First-principles data

Q: What does transition-state theory on RPBE//r2SCAN+rVV10 give for the ligand transfer F* + Htfac → tfac* + HF (tfac = trifluoroacetylacetonate), which hands tfac to a top Si atom (originally bonded to 3 O and 1 F) on low-cristobalite SiO2(101) with 4.9 F per nm² (surface area of 1.63 nm² per cell) (remark: r2SCAN+rVV10 missed its lab check on barriers)?
A: The log10 of the gas-surface reaction rate per open site in s⁻¹ at 1 Torr and 150 °C, gas phase as the initial state is -22.9, the log10 of the gas-surface reaction rate per open site in s⁻¹ at 1 Torr and 250 °C, gas phase as the initial state is -18.7 and the log10 of the gas-surface reaction rate per open site in s⁻¹ at 1 Torr and 350 °C, gas phase as the initial state is -15.7.

Q: What does binary-encounter-Bethe (BEB) theory on G0W0 levels//ωB97X-D3(BJ) give for gaseous As2 (name: diarsenic) (remark: not checked against measurements)?
A: The total electron-impact ionization cross section at 70 eV is 8.52 Å², the total electron-impact ionization cross section at 100 eV is 7.63 Å², the total electron-impact ionization cross section at 200 eV is 5.39 Å², the total electron-impact ionization cross section at 500 eV is 2.90 Å² and the total electron-impact ionization cross section at 1000 eV is 1.69 Å².